Computed values

With ωB97M-V/SMD//B3LYP-D4 with no outer waters, we obtain for the proton-coupled electron transfer [VO$_{2}$(H$_{2}$O)$_{4}$]⁺ + e⁻ + H⁺ → [VO(OH)(H$_{2}$O)$_{4}$]⁺ in water (remark: this method missed its lab check; the method's mean absolute error on like measurements is 0.49 V) a standard redox potential (vs. SHE) of 1.19 V.

Calculations on the aqueous half-reaction [CrO2Cl2(OH)]⁻ + H2O + 3 H⁺ + 3 e⁻ ⇌ [CrCl2(OH)2(H2O)2]⁻ with LC-ωPBE-D3(BJ)/SMD//B3LYP-D4 with no outer waters (remark: the same calculation in ωB97M-V/SMD missed its lab check; the method's mean absolute error on like measurements is 0.44 V) yield a standard redox potential (vs. SHE) of 1.51 V.

With PBE0-D3(BJ)/SMD//B3LYP-D4 with no outer waters and a literature proton hydration energy, we obtain for the aqueous half-reaction [IrCl3(H2O)3]⁺ + e⁻ ⇌ [IrCl3(H2O)3] (remark: the same calculation in ωB97M-V/SMD missed its lab check; the method's mean absolute error on like measurements is 0.38 V) a standard redox potential (vs. SHE) of 1.72 V.

With PBE0-D3(BJ)/SMD//B3LYP-D4 with 12 explicit outer waters, we obtain for the aqueous half-reaction [AsO(OH)3] + 2 H⁺ + 2 e⁻ ⇌ [As(OH)3] + H2O (remark: the method's mean absolute error on like measurements is 0.19 V; a structure keeps a stray imaginary mode) a standard redox potential (vs. SHE) of 0.42 V.

With PBE0-D3(BJ)/SMD//B3LYP-D4 with 12 explicit outer waters, we obtain for the aqueous half-reaction [VO2Cl2]⁻ + H2O + e⁻ ⇌ [VOCl2(OH)2]²⁻ (remark: the method's mean absolute error on like measurements is 0.19 V) a standard redox potential (vs. SHE) of 0.56 V.

With r²SCAN-D4/SMD//B3LYP-D4 with 12 explicit outer waters, we obtain for the aqueous half-reaction [MoOF5]²⁻ + H⁺ + e⁻ ⇌ [MoF5(OH)]²⁻ (remark: the method's mean absolute error on like measurements is 0.30 V) a standard redox potential (vs. SHE) of -0.52 V.

With LC-ωPBE-D3(BJ)/SMD//B3LYP-D4 with no outer waters and a literature proton hydration energy, we obtain for the aqueous half-reaction [MoOF4(HF)] + e⁻ ⇌ [MoF5(OH)]⁻ (remark: the same calculation in ωB97M-V/SMD missed its lab check; the method's mean absolute error on like measurements is 0.44 V) a standard redox potential (vs. SHE) of 1.01 V.

Calculations on the aqueous half-reaction [Pt(OH)4(H2O)2] + 2 H⁺ + 2 e⁻ ⇌ [Pt(OH)2(H2O)2] + 2 H2O with ωB97M-V/SMD//B3LYP-D4 with 12 explicit outer waters plus a DLPNO-CCSD(T) correction found without them (remark: the method's mean absolute error on like measurements is 0.09 V) yield a standard redox potential (vs. SHE) of 0.91 V.

Calculations on the aqueous half-reaction [Pd(OH)3(H2O)3]⁺ + 2 e⁻ ⇌ [Pd(OH)3(H2O)]⁻ + 2 H2O with r²SCAN-D4/SMD//B3LYP-D4 with no outer waters and a literature proton hydration energy (remark: the same calculation in ωB97M-V/SMD missed its lab check; the method's mean absolute error on like measurements is 0.26 V) yield a standard redox potential (vs. SHE) of 0.78 V.

Calculations on the aqueous half-reaction [RuOF4(H2O)] + 2 e⁻ ⇌ [RuF4(OH)2]²⁻ with LC-ωPBE-D3(BJ)/SMD//B3LYP-D4 with no outer waters and a literature proton hydration energy (remark: the same calculation in ωB97M-V/SMD missed its lab check; the method's mean absolute error on like measurements is 0.44 V) yield a standard redox potential (vs. SHE) of 1.82 V.

With ωB97M-V/SMD//B3LYP-D4 with 12 explicit outer waters, we obtain for the aqueous half-reaction [Cu(C3H6NO3)(H2O)4]⁺ + e⁻ ⇌ [Cu(C3H6NO3)(H2O)2] + 2 H2O (ligand, in any protonation state: L-serinate) (remark: the method's mean absolute error on like measurements is 0.19 V) a standard redox potential (vs. SHE) of -0.05 V.

With PBE0-D3(BJ)/SMD//B3LYP-D4 with 12 explicit outer waters, we obtain for the aqueous half-reaction [VO(H2O)5]²⁺ + H⁺ + e⁻ ⇌ [V(OH)(H2O)5]²⁺ (remark: the method's mean absolute error on like measurements is 0.19 V; a structure keeps a stray imaginary mode) a standard redox potential (vs. SHE) of 0.59 V.

With LC-ωPBE-D3(BJ)/SMD//B3LYP-D4 with no outer waters and a literature proton hydration energy, we obtain for the aqueous half-reaction [FeF3(H2O)3] + e⁻ ⇌ [FeF3(H2O)2]⁻ + H2O (remark: the same calculation in ωB97M-V/SMD missed its lab check; the method's mean absolute error on like measurements is 0.44 V) a standard redox potential (vs. SHE) of 0.21 V.

Calculations on the aqueous [VOCl$_{2}$(H$_{2}$O)$_{3}$]⁺/[VOCl$_{2}$(H$_{2}$O)$_{3}$] redox couple with ωB97M-V/SMD//B3LYP-D4 with no outer waters and a literature proton hydration energy (remark: this method missed its lab check; the method's mean absolute error on like measurements is 0.49 V) yield a standard redox potential (vs. SHE) of 2.33 V.

Calculations on the aqueous half-reaction [VOCl2(OH)(H2O)2] + e⁻ ⇌ [VOCl2(OH)(H2O)]⁻ + H2O with ωB97M-V/SMD//B3LYP-D4 with 12 explicit outer waters (remark: the method's mean absolute error on like measurements is 0.19 V; a species may have a lower form) yield a standard redox potential (vs. SHE) of 1.17 V.

Calculations on the aqueous half-reaction [MoCl5(H2O)] + e⁻ ⇌ [MoCl5(H2O)]⁻ with r²SCAN-D4/SMD//B3LYP-D4 with no outer waters and a literature proton hydration energy (remark: the same calculation in ωB97M-V/SMD missed its lab check; the method's mean absolute error on like measurements is 0.26 V) yield a standard redox potential (vs. SHE) of 1.27 V.